Formula	Space group	Functional	Result
Cl$_{7}$Fe$_{2}$Fr	C2/c	r2SCAN+U	cell volume per atom 30.4 A^3/atom
Ba$_{2}$GeSe$_{5}$Tl$_{2}$	P$\bar{1}$	DFT (r2SCAN)	ΔH$_{f}$ -1.25 eV/atom
AlBe$_{2}$LiO$_{4}$	I$\bar{4}$	hybrid DFT (HSE06)	theoretical direct band gap 7.78 eV
Cs5Ge2TeS6	P-1	DFT (r2SCAN)	ΔH$_{f}$ -1.13 eV/atom